DFT results

Within DFT-PBEsol, a niobium dopant on a titanium site in TiSiC2 in P6_3mc (1 out of 8) is found to have a unit-cell edge length a of 3.176 Å, a cell length c of 10.70 Å, a doped-site bond distance d_avg, averaged over the 4 nearest neighbours of 2.028 Å and a change in cell volume per atom of 0.521 %.

Li3GaAl2O6 in C2/m was studied in DFT-PBEsol, where its unit-cell edge length a equals 9.656 Å, its length of lattice vector b equals 2.839 Å, its cell length c equals 8.122 Å, its mass density equals 3.998 g/cc, its mean NN distance equals 1.966 Å and its lattice angle β of the conventional cell equals 116.2 °.